{"compound": "HfS", "space_group": "Fm-3m", "method": "PET-MAD-S 1.6 (machine-learned potential)", "relative total energy (P-6m2 phase taken as zero) [meV atom⁻¹]": 381.6}
{"compound": "MoReC2Te2", "space_group": "P2/m", "method": "GGA-PBE", "remark": "without LO-TO splitting", "highest optical phonon frequency at Γ [cm^-1]": 813}
{"compound": "ordered Sc0.5In0.5N", "space_group": "C2/m", "method": "GGA-PBEsol", "softest optical mode frequency at q = 0 (negative if unstable) [cm^-1]": 124.3, "average high-frequency dielectric constant": 9.572}
{"compound": "Mg2SiCO6", "space_group": "R32", "method": "HSE06@PBE", "computed direct band gap [eV]": 6.343}
{"compound": "MoS2", "system": "atomically thin sheet", "method": "HSE", "ionization energy [eV]": 6.3}
{"compound": "Co3Cu3Sn2", "space_group": "R-3m", "method": "vdW-DF-cx", "computed E_gap [eV]": 0.0}
{"compound": "SbB5N6", "space_group": "R32", "method": "PBE+D3(BJ)", "remark": "doubtful", "DOS within ~0.4 eV of EF [states/eV per atom]": 0.360}
{"compound": "PtCu3", "space_group": "Pm-3m", "method": "revPBE", "DOS within ~0.2 eV of EF [states/eV per atom]": 0.454}